Calculated properties

We ran a mean-field microkinetic model on r²SCAN+rVV10//rev-vdW-DF2 (worse than guessing on published processes) on thermal ALD of ZrSi2 on Si-terminated ZrSi2(021) (axes c < a < b) from Zr(N(CH3)2)4, then SiCl4, then H2 (doses: 10 Pa for 2 s then 100 Pa for 10 s then 100 Pa for 10 s, with 5 s purges) (remark: this model missed its lab check; growth from the precursor alone may be false; the model has no sink for the precursor's carbon, so any that stays limits growth; no growth of ZrSi2, with solid Si3N4 favoured; that may be false, as this functional puts deposition too far uphill) and found that its net per-cycle Si growth at 100 °C is 0.00 atoms/nm² and its net per-cycle Zr growth at 100 °C is 0.00 atoms/nm².

We ran a mean-field microkinetic model on rev-vdW-DF2 (worse than guessing on published processes) on thermal ALD of Ti5Si3 on Si/Ti-terminated Ti5Si3(0001) from Ti(CH3)2Cp2, then SiCl4, then H2 (doses: 10 Pa for 2 s then 100 Pa for 10 s then 100 Pa for 10 s, with 5 s purges) (remark: this model missed its lab check; the model has no sink for the precursor's carbon, so any that stays limits growth; some by-products' volatility is assumed; no growth of Ti5Si3, with solid TiC favoured; that may be false, as this functional puts deposition too far uphill) and found that its net per-cycle Si growth at 200 °C is -0.066 atoms/nm² and its net per-cycle Ti growth at 200 °C is -0.11 atoms/nm².